anatase TiO$_2$:Al,P (1 Al and 1 P at Ti sites, 16-formula-unit cell), lowest in energy of the arrangements tried, cell shape and volume relaxed, space group P1, parent anatase cell axes with a ≤ b
functional: PBEsol
remark: the same calculation in PBEsol on the r2SCAN+rVV10 structure missed its lab check
optical permittivity along a: 6.45
optical permittivity along b: 5.99
optical permittivity along c: 5.62

Al$_3$Zr in I4/mmm, tetragonal, O$_{\mathrm{i}}$, Strukturbericht D0_23
functional: r2SCAN
remark: not checked against measurements
formation energy relative to that of O's most stable site (extreme Al-rich limit, where a native defect costs no energy): 0.78 eV
formation energy relative to that of O's most stable site (extreme Zr-rich limit, where a native defect costs no energy): 0.00 eV
formation energy relative to that of O's most stable site (chemical potentials midway between their two extremes): 0.00 eV